DFT results

Within a collision-limit estimate on PBE0-D3(BJ) with Lindemann falloff, the gas-phase reaction SiCl3N(C(CH3)(NCH3))(CH3) → SiCl3N(C(CH3)(N))(CH3) + CH3 (remark: not checked against measurements) is found to have a log10 of an upper bound on the rate constant in s⁻¹ at 300 °C, in 100 Pa of N2 of -13.4.
Within a collision-limit estimate on ωB97M(2)//PBE0-D3(BJ) with Lindemann falloff, the gas-phase reaction SiI3CH2CHCH2 → CH2CHCH2 + SiI3 (remark: not checked against measurements) is found to have a log10 of an upper bound on the rate constant in s⁻¹ at 300 °C, in 100 Pa of N2 of -8.1.
Within a collision-limit estimate on ωB97M-V//PBE0-D3(BJ) with Lindemann falloff, the gas-phase reaction (CH3)2NNH2 → N(CH3)2 + NH2 (remark: not checked against measurements) is found to have a log10 of an upper bound on the rate constant in s⁻¹ at 300 °C, in 100 Pa of N2 of -5.0.
the gas-phase reaction Co(Me-amd)2 → Co(Me-amd)(CH3) + CH3NCNCH3 (Me-amd: N,N'-dimethylacetamidinate) was studied in transition-state theory on r²SCAN-D4//PBE0-D3(BJ) with Lindemann falloff (remark: the same calculation in ωB97M-V missed its lab check on main-group rates; the saddle lies below the separated products; a ground state's spin is unsure; a bond opens before this saddle, over an unknown barrier), where its log10 of an upper bound on the rate constant in s⁻¹ at 300 °C, in 100 Pa of N2 equals -5.7.